- bare Cu(111), reaction [C4H9S]* + HfCp(NMe2)3 → NMe2* + [C4H9S]Hf(C5H5)(NMe2)2* (HfCp(NMe2)3 = (cyclopentadienyl)tris(dimethylamido)hafnium) at a full inhibitor layer of diethyl sulfide (bound by Et2S → C4H9S* + ½ H2; 2.7 per nm²), less one molecule per cell,, 1.48 nm² cell: r2SCAN+rVV10 (remark: not checked against measurements) energy of the adsorbed products relative to the separated reactants 0.29 eV
- α-cristobalite SiO2(101) with 4.9 single silanols per nm², surface Si atom (bonded to 3 O, and to F of the adsorbate; 1.8 Å below the adsorbate-free surface's top heavy atom) beside reacted XeF2 (split into FHOXe (with OH from the slab, with no bond to the surface) and F (on Si)), coverage 0.61 per nm²: r2SCAN ΔSCF on r2SCAN+rVV10 geometries (remark: its lab check passed, but had no case like this; other products may be lower) Si 2p3/2 binding energy (referenced to the vacuum level of the adsorbate-free surface, calibrated to one measured line) 109.10 eV, E_B(Si 2p3/2) − E_B(substrate Si 2p3/2) 0.45 eV, initial-state term of ΔE_B(Si 2p3/2) relative to the substrate line 0.26 eV, core-hole screening contribution to the Si 2p3/2 BE shift relative to the substrate signal 0.19 eV
- Ti(NMe2)4 adsorbed on bare anatase TiO2(101), coverage 0.52 per nm², reacted: split into TiC6H18N3 (on O and Ti) and C2H6N (on Ti), 1 Ti-N bond opened: ωB97M-V//r2SCAN+rVV10 (remark: not checked against measurements; other products may be lower) reactive chemisorption energy, gas-phase reference (negative = exothermic) -2.49 eV
- amorphous 1:3:2 indium-gallium-zinc oxide, O atom (neighbours Ga at 1.84 Å (which has 4 O), Ga at 1.88 Å (3 O), Ga at 2.18 Å (5 O); 2.96 Å from the defect) at an O vacancy (charge +1; the missing O was bonded to 3 Ga; nearest metals Ga at 1.7 Å, Ga at 1.9 Å, Ga at 2.2 Å, Ga at 3.4 Å and Ga at 3.5 Å): LAK on r2SCAN geometries (remark: not checked against measurements; a learned potential made the glass; this form is never the stable one in HSE06) contact hyperfine parameter for O-17 -49.7 MHz, oxygen-17 principal hyperfine parameter A of smallest magnitude -32.9 MHz, intermediate-magnitude principal component of the oxygen-17 hyperfine interaction -33.0 MHz, ¹⁷O HFC tensor principal value of greatest magnitude -83.1 MHz
- monoclinic ZrO₂, (Oᵢ–Si_Zr) defect complex, most favourable atomic arrangement for each defect charge: HSE (remark: the supercell may bias an open shell's anisotropy; it may have changed its form; not checked against measurements) defect level E(+1/0) − E_v, (001) biaxial strain of -2% 1.546 eV
- gaseous GaMe(Me-amd), name: (N,N'-dimethylacetamidinato)(methyl)gallium: PBE0-D3(BJ)//ωB97X-D3(BJ) (remark: not checked against measurements) first vertical ionization energy 6.34 eV, adiabatic ionization energy 5.13 eV, vertical EA 0.20 eV, electron affinity (adiabatic) 0.73 eV, vertical detachment energy (VDE) of the anion 1.20 eV
- aqueous cleavage of the Si-Si bond of SiH(OH)-SiH2 in the ring SiH(OH)(SiH2)3 (a cluster model of amorphous silicon) by OH⁻, with 3 extra explicit water molecules and 1 M etchant, via an associative route: ωB97M-V/SMD//B3LYP-D4 (remark: this method missed its lab check) contribution of the gas-phase electronic energy to Δ‡G at T = 25 °C 27.6 kJ mol⁻¹, contribution of implicit solvation to the free energy of activation at 25 °C 8.1 kJ mol⁻¹, ZPE part of the Gibbs barrier (25 °C) 2.2 kJ mol⁻¹, thermal contribution to the activation enthalpy (excluding zero-point energy) at 25 °C -5.2 kJ mol⁻¹, −TΔS contribution to ΔG‡ at 25 °C 14.9 kJ mol⁻¹
- Ru(chd)(CO)3 adsorbed on Ru(0001) precovered with 7.5 H per nm², 1.59 nm² cell, chd: 1,3-cyclohexadiene: optB88-vdW//rev-vdW-DF2 (remark: the same calculation in rev-vdW-DF2 missed its lab check on clean surfaces) adsorption energy (negative values indicate binding) -3.23 eV, ΔE_ads relative to the clean surface (positive = weaker adsorption) 0.21 eV